According to PBEsol, TiCrSb$_{2}$ (space group P-3m1, trigonal) (remark: doubtful) has a density of states within about 0.2 eV of the Fermi level of 0.508 states/eV per atom and a spin polarisation near the Fermi level of -11.77 %.

According to PBEsol, the (10-10) surface of Ti$_{2}$CN (space group R-3m, rhombohedral) (3.5 Å slab) has a density of states within about 0.2 eV of the Fermi level of 0.373 states/eV per atom.

According to optB88-vdW, the (110) surface of HfTiGe2Si2 (space group F222) (8.6 Å film) has a density of states within about 0.2 eV of the Fermi level of 0.611 states/eV per atom.

According to PBEsol, the (110) surface of L10 NiFe (3.5 Å slab) has a density of states within about 0.2 eV of the Fermi level of 0.988 states/eV per atom, a spin polarisation near the Fermi level of -63.74 % and a largest spin moment on one atom of 2.839 μB.